Computed values

[r²SCAN] K3Y3AgMg4GaSe3S9 in P1: B0 = 50 GPa
[r²SCAN] SnB6 in P3m1: magnetization M = 0.00 μB/atom
[HSEsol] PbIn16Se7S16 in P1: calculated direct band gap = 2.09 eV, calculated E_gap with SO coupling = 2.00 eV, ρ = 4.30 g/cm3, formation energy with respect to competing phases = 93 meV/atom
[r²SCAN] W3FeB3 in Cmcm: site magnetic moment (max.) = 1.59 μ_B, saturation magnetization = 0.25 T, Fermi-level spin polarization magnitude = 18 %, energy advantage of parallel spin alignment over the best alternative arrangement = 28 meV per magnetic atom
[r²SCAN] CaIrSi in P213: volume = 21.1 Å^3/atom
[r²SCAN] ordered CdTe0.5Se0.5 in R3m: formation energy from the elements = -0.65 eV per atom
[r²SCAN] W8MnAl in P4/m: B0 = 253 GPa
[r²SCAN] ZnHf2O5 in Cmcm: volume = 13.4 Å^3/atom
[HSE06] ZnAl2SnSb4 in I-4: calculated direct band gap = 1.05 eV, calculated E_gap with SO coupling = 0.63 eV
[HSE06] Sc2Te2Se in R-3m: calculated direct band gap = 1.84 eV, calculated E_gap with SO coupling = 0.69 eV
[r2SCAN+rVV10] LiBiF6 in R-3, (0001) surface: depth of the valence band maximum below the vacuum level in semilocal DFT = 11.08 eV, electron affinity Eea calculated with a semilocal XC functional = 7.64 eV
[DD-r2SCANH with spin-orbit coupling] Zr3N4 in R-3m: DD-r2SCANH minimum direct gap minus fundamental gap = 0.11 eV